DFT results

thortveitite-type Ge₂O₇Sc₂ by DD-RSH-CAM => calculated E_g 8.12 eV
W3MoS3Se5 (P3m1), +2% biaxial strain in the (0001) plane, other dimensions held by HISS => calculated E_g 0.68 eV
Ba2AgAuO4 (C2/m) by CAM-B3LYP => calculated E_g 5.75 eV
rhombohedral In₂Mg₂O₅ (R3m), under uniaxial strain of -1.5% in the [0001] direction by HSE06 => calculated E_g 2.85 eV